RPBE + harmonic transition-state theory on rescaled rev-vdW-DF2 geometries and vibrations predicts that H in-diffusion at Si/Ti-terminated Ti5Si3(0001) (2.1 hydrogen atoms nm⁻², shallow (≤ 2.15 Å) to deeper (2.15–4.3 Å) subsurface site, each the most stable in its range, no quantum tunneling) (remark: not checked against measurements) has a log10 of the rate constant in s⁻¹ (200 °C) of 8.8, a log10 of the rate constant in s⁻¹ (300 °C) of 9.5 and a log10 of the rate constant in s⁻¹ (400 °C) of 10.0.